We ran rev-vdW-DF2 on the band of the C-C stretch of CH3 bonded to C (mixed with the N-C stretch of CH2 bonded to C and N; N-C stretch of CH3 bonded to N; the 2nd highest in wavenumber of 3 such; one mode per cell) at the reacting site after the step Hf(NEtMe)4 → Hf(NEtMe)3* + NEtMe* on p(2×2) asymmetric-dimer phase of bare Si(100) (cell area 1.2 nm²) (remark: the product may have lower forms) and found that its harmonic vibrational wavenumber ν̃ is 978 1/cm.